Computed values

## Ta6Ti2Zr in C2/m
HSE06 results
calculated band gap: 0.00 eV

## In2Rh in I4/mcm
WC results
remark: doubtful: it includes the strain energy of another functional's geometry
formation energy per atom: -0.32 eV/atom

## In5PdY3 in P-62m
PBEsol+DMFT results
largest local d moment surviving at long times in the paramagnet: 0.010 Bohr magnetons
largest instantaneous d-shell magnetic moment: 0.737 Bohr magnetons
mass enhancement factor: 1.001

## KAlSeS in P-1, P-1 order with 43% unlike pairs
PBEsol results
average electron effective mass: 0.29 mₑ